Calculated properties

bare W(110) versus hydroxylated monoclinic ZrO2(-111), with 4.5 bridging OH per nm², initial uptake of tetrakis(dimethylamido)hafnium after the inhibitor aniline (100 Pa; a full layer wherever it stays), partial pressure of the precursor: 10 Pa; transition-state theory on r²SCAN+rVV10 (no better than guessing on published processes) (remark: this method missed its lab check on sticking probabilities; first steps on ideal surfaces, not a film's selectivity; this approach missed its lab check on selectivity; uptake on W(110) is rough); log10 of the ratio of the uptake rate on W(110) to that on ZrO2 at 150 °C: -2.4